Computed values

Q: What does derived from G0W0 from r2SCAN give for PdTc2O8 (P-4)?
A: The computed minimum direct G0W0 band gap without excitonic effects is 3.00 eV.

Q: What does DFT (r2SCAN) give for VAg<sub>4</sub>Au<sub>4</sub> (No. 139)?
A: The average volume per atom is 17 Å^3/atom.

Q: What does DFT (r2SCAN) give for W<sub>3</sub>O<sub>7</sub>N (No. 38)?
A: The computed bandgap is 0.0 eV.

Task: estimate the r2SCAN with the gap of HSE06, with independent particles result for CaTa2O6 (Pnma).
Answer: film extinction coefficient at 365 nm 0.00 and n<sub>film</sub>(365 nm) 2.22

Q: What does r2SCAN+rVV10 give for defect chalcopyrite CdAl<sub>2</sub>Te<sub>4</sub>?
A: The mass per unit volume is 4.97 g/cm³, the signed distance to the hull of all other phases (positive above) is -25 meV/atom and the atomization energy per atom is 3.24 eV/atom.
When it is measured, the density is 5.1 g/cm³ (defect chalcopyrite (uncertain)).

Q: What does DFT (r2SCAN) give for Co<sub>3</sub>ScO<sub>6</sub> (No. 12)?
A: The average volume per atom is 10 Å^3/atom.

Q: What does strained cells' stresses (r2SCAN+rVV10) give for Sn2TeSe (Pmc21) (temperature: 600, bands: hse06, carriers: electrons, doping: 19)?
A: The longitudinal elastic modulus (AMSET input) is 52 GPa.

Task: estimate the DFT-LDA result for NbC<sub>8</sub> (No. 191).
Answer: computed bandgap 0.0 eV

Task: estimate the Meep, on r2SCAN+rVV10 result for hexagonal tantalum disilicide.
Answer: polarization extinction ratio (PER) of the wire grid at 365 nm 54.4 dB and transmission of the wire grid at 365 nm 58 %

Task: estimate the phonons alone in r2SCAN, at 300 K result for DyScRhAg (F-43m).
Answer: r2SCAN electron mean free path at 300 K 6.8 nm

Task: estimate the DFT (r2SCAN) result for ZnBe<sub>2</sub>O<sub>3</sub> (No. 119).
Answer: G-modulus 100 GPa and Young's modulus 256 GPa

Task: estimate the DFT (r2SCAN) result for KBiTi2O6 (I4mm).
Answer: formation enthalpy -2.7 eV/atom

Task: estimate the phonons alone in r2SCAN, at 300 K result for PrAu2Al3 (P6/mmm, no. 191).
Answer: r2SCAN electron mean free path at 300 K 12.8 nm

Task: estimate the r2SCAN+rVV10 result for full-Heusler Fe<sub>2</sub>TiGe.
Answer: G-modulus 153 GPa and Young's modulus 378 GPa

Q: What does DFT (PBEsol) give for TiMoRe2 (Fm-3m) (wavelength: 633, thickness: 10)?
A: The CIE 1976 colour parameter b* is 0.0, the CIELAB chroma C*<sub>ab</sub> is 1, the total solar absorptance of a smooth, flat surface is 35 %, the daylight transmittance at a film thickness of 10 nm is 15 %, the spectral width of the hyperbolic region is 0.00 eV and the absolute reflectance anisotropy between polarizations at 633 nm is 0 points.

Task: estimate the Boltzmann transport at a constant relaxation time (r2SCAN's bands fitted to HSE06's, with spin-orbit coupling) result for CaAl2Si2-type BaCd<sub>2</sub>As<sub>2</sub> (No. 164) (temperature: 300, bands: hse06, doping: 19).
Answer: thermopower at 300 K for 10¹⁹ cm⁻³ hole doping within the constant scattering time approximation 205 μV K⁻¹, hole conductivity effective mass at 300 K and a carrier concentration of 10¹⁹ cm⁻³ 0.39 m₀, p-type complexity factor N<sub>v</sub>*K* at 300 K and p = 10¹⁹ cm⁻³ 1.3, maximum p-type power factor at 300 K (τ = 10 fs) 4.9 μW/(cm K²), maximum p-type power factor along the best axis at 300 K (τ = 10 fs) 5.0 μW/(cm K²) and best-to-worst-axis S²σ ratio at 300 K, at the hole concentration that maximizes the best-axis S²σ 1.1

Task: estimate the r2SCAN+rVV10 result for MgCd<sub>3</sub>Te<sub>4</sub> (No. 38).
Answer: G-modulus 13 GPa and Young's modulus 36 GPa

Task: estimate the DFT (r2SCAN) result for ZrMo<sub>8</sub>O<sub>26</sub> (No. 2).
Answer: formation enthalpy -2.2 eV/atom

Task: estimate the derived from AMSET without the carriers' screening of phonons (r2SCAN's bands fitted to HSE06's, with spin-orbit coupling), and from the phonons' Boltzmann equation (r2SCAN) result for SnGeTe2 (R3m) (temperature: 300).
Answer: maximum p-type thermoelectric figure of merit at 900 K (κ<sub>L</sub> scaled from 300 K) 1.81

Task: estimate the DFT (r2SCAN) result for a (120) slab of Cu<sub>2</sub>GaBS<sub>4</sub> (No. 33) (remark: may be polar).
Answer: surface energy per unit area 0.5 J/m²

Task: estimate the Meep, on r2SCAN with the gap of HSE06 result for In<sub>5</sub>Nb<sub>11</sub>O<sub>30</sub> (No. 160).
Answer: polarization extinction ratio (PER) of the wire grid at 248 nm 38.9 dB and transmission of the wire grid at 248 nm 41 %

Task: estimate the Boltzmann equation in r2SCAN result for ZnBe<sub>4</sub>Te<sub>5</sub> (No. 160) (temperature: 300).
Answer: r²SCAN-calculated mean κ<sub>ph</sub> at 300 K 26.2 W m-1 K-1, smallest eigenvalue of the κ<sub>L</sub> tensor at 300 K (r2SCAN-BTE) 15.59 W m-1 K-1, max-to-min anisotropy ratio of the phonon thermal conductivity at 300 K from r²SCAN BTE calculations 2.02, average relative linewidth ⟨Γ/ω⟩ at 300 K from the r2SCAN phonon Boltzmann equation 0.45 % and fraction of the phonon thermal conductivity carried by interband tunneling at 300 K (r2SCAN BTE) 0.39 %

Task: estimate the r2SCAN+U result for Sr<sub>7</sub>Mn<sub>4</sub>O<sub>15</sub> (No. 139) (remark: without scattering by spins).
Answer: average κ<sub>L</sub> at 300 K without isotope scattering (r2SCAN+U, phonon BTE) 8.31 W m-1 K-1

Q: What does r2SCAN+rVV10 give for YScTe<sub>6</sub> (No. 59)?
A: The plasma frequency anisotropy ω<sub>p</sub>,mid/ω<sub>p</sub>,max along the principal axes is 0.99, the total solar absorptance of a smooth, flat surface is 42 %, the daylight transmittance at a film thickness of 10 nm is 52 %, the plasmonic figure of merit −ε′/ε″ at 1064 nm is 2.34, the spectral reflectance at 1064 nm is 70 % and the absolute reflectance anisotropy between polarizations at 1064 nm is 63 points.